Simulation summary

LiAg<sub>2</sub>Cd, slab cut parallel to the (110) plane, thickness ~9 Å, Pb replacing the outermost Cd atoms | PBEsol (remark: doubtful) | mean density of states in a window of roughly ±0.2 eV centred on E<sub>F</sub>: 0.384 states/eV per atom
ScInO3 in R-3 | LDA | frequency of the lowest Γ-point optical mode (negative values denote imaginary frequencies): 143.9 cm-1
InBNSb(11-20) slab in #156, 7.2 Å thick | r²SCAN | calculated smallest direct gap: 0.389 eV
baddeleyite-type TaNO(001) slab, 10.1 Å thick | LDA | average nearest-neighbor distance ⟨d<sub>NN</sub>⟩: 1.959 angstrom | z<sub>max</sub> − z<sub>min</sub> of the slab's atomic positions: 9.801 angstrom | minimum nearest-neighbour distance: 1.896 angstrom
Ga2Al2As3Sb in R3m, (11-20) surface, 6.2 Å film | PET-OMat-S (machine-learned potential) | surface formation energy: 0.57 J/m2
willemite-II Si<sub>3</sub>N<sub>4</sub>, neutral v<sub>N</sub> center, supercell size: 28 atoms | rSCAN | net spin magnetisation per cell: 1 μ_B | largest atomic spin magnetic moment: 0.103 μ_B
FeNi<sub>2</sub> in #139 | PBE | mean density of states in a window of roughly ±0.2 eV centred on E<sub>F</sub>: 0.822 states/eV per atom | average Fermi velocity: 3.660 10⁵ m/s | spin polarization P close to the Fermi level: -58.84 % | largest atomic spin magnetic moment: 2.645 μ_B
SrTe, slab cut parallel to the (110) plane, thickness ~9 Å, Zn replacing the outermost Sr atoms | HSE06 | calculated smallest direct gap: 0.754 eV
ScBiSb<sub>2</sub>Te<sub>6</sub>, neutral v<sub>Te</sub> center (site 2 of 6) in a sheet, 20-atom cell, chemical potentials of the pure elements | PBEsol | energy of formation: 1.45 eV
rock-salt LiF(001) slab, 17.6 Å thick | PBE | ionization potential: 7.65 eV [experiment: LiF (Fm-3m): ionisation energy 12 eV (photoemission threshold, Eg + Ea)]
Ga<sub>2</sub>AlN<sub>3</sub>(010) slab in #44, 9.5 Å thick | HSE06@PBE | ionization potential: 6.77 eV
HfNiSi<sub>2</sub>(100) slab in #31, 3.9 Å thick | PBE | mean density of states in a window of roughly ±0.2 eV centred on E<sub>F</sub>: 0.431 states/eV per atom
La<sub>2</sub>CuSi(110) slab in #123, 7.7 Å thick | PBE | surface formation energy: 0.73 J/m2
Ga<sub>2</sub>AlP<sub>3</sub>(100) slab in #44, 3.9 Å thick | SCAN (remark: doubtful: it includes the strain energy of another functional's geometry) | surface formation energy: 0.77 J/m2
Pb<sub>3</sub>SnS<sub>4</sub> in #123, Tl<sub>Sn</sub> center, 1/4 substitution | r²SCAN | unit cell dimension a: 4.200 angstrom | length of lattice vector c: 11.89 angstrom | average distance from the impurity site to the 6 nearest atoms: 3.123 angstrom | relative change in mean atomic volume: 0.162 %
C54-TiSi<sub>2</sub>, neutral v<sub>Si</sub> center, Ti-rich case, periodic cell with 36 atoms | PET-OMat-S (machine-learned potential) | energy of formation: 1.29 eV